When an O vacancy with added 2 H near the interface of amorphous ZrO2 on amorphous Al2O3 (0.1 Å into the amorphous Al2O3 from interface 1) is calculated with HSE06 (remark: one site in one model; a metastable level; the passivant doesn't stay bonded at the defect; the defect moves or rebonds away from this site; its depth differs with its charge; this method missed its lab check), the ε(+4/+3) − E_VBM, a-ZrO2 is 4.00 eV.